First-principles data

With r2SCAN+rVV10 with HSE06 band edges, we obtain for Ag vacancy in K5AgO2S [P4/mmm] a number of unpaired electrons in the +1 charge state of 0.00, a number of unpaired electrons in the 0 charge state of 1 and a number of unpaired electrons in the -1 charge state of 0.00.

With r2SCAN+rVV10, we obtain for C12H14O16Zn3 [P-1] a calculated bandgap in the monolayer limit of 5.04 eV and a calculated minimum direct band gap of the monolayer of 5.06 eV.